First-principles data

- orthorhombic W₂VSi₆ (010) in Immm, 7.8 Å thick layer: r2SCAN+rVV10 density of states within about 0.2 eV of the Fermi energy 0.719 states/eV per atom
- CaMgGa2Al in I-4m2: PBEsol density of states within about 0.2 eV of the Fermi energy 0.248 states/eV per atom, G_Hill 42.24 GPa, VRH Young's modulus 101.5 GPa, elastic constant C11 102.6 GPa, elastic constant C12 35.26 GPa, elastic constant C13 26.02 GPa
- monoclinic Zn₄Ag₂Ba₃ (110) in C2/m, 8.6 Å thick layer: PBEsol density of states within about 0.2 eV of the Fermi energy 0.672 states/eV per atom
- Mn2Pd6Ag in C2/m, (100) surface, 12.3 Å film: r²SCAN (remark: not the ground state) density of states within about 0.2 eV of the Fermi energy 0.552 states/eV per atom, spin polarization near the Fermi level -21.76 %, highest spin moment of any atom 4.394 Bohr magnetons
- tetragonal GaCu₂BaS₄ in I-42m: r²SCAN density of states within about 0.2 eV of the Fermi energy 0.480 states/eV per atom
- orthorhombic Al₃Zn₂Y₃ (110) in Cmcm, 8.1 Å thick layer: vdW-DF-cx density of states within about 0.2 eV of the Fermi energy 0.798 states/eV per atom
- tetragonal ScY₄As₅ in I4/m: HLE17 density of states within about 0.2 eV of the Fermi energy 0.070 states/eV per atom
- tetragonal AlRu₃Ta₄ (110) in P4/mmm, 8.5 Å thick layer: PBEsol (remark: doubtful) density of states within about 0.2 eV of the Fermi energy 0.580 states/eV per atom
- Ir3Se2Te4 in C2/m, (110) surface, 3.9 Å film: PBEsol density of states within about 0.2 eV of the Fermi energy 0.634 states/eV per atom
- tetragonal USbSe (100) in P4/nmm, 6.1 Å thick layer: r²SCAN density of states within about 0.2 eV of the Fermi energy 0.602 states/eV per atom, spin polarization near the Fermi level 51.38 %
- ruthenium diboride, film with its surfaces parallel to the (110) planes, thickness ~7 Å, C replacing the outermost B atoms: rMGGAC density of states within about 0.2 eV of the Fermi energy 0.333 states/eV per atom
- rhombohedral Mo₄Ta₃ (0001) in R-3m, 19.5 Å thick layer: PBEsol density of states within about 0.2 eV of the Fermi energy 0.726 states/eV per atom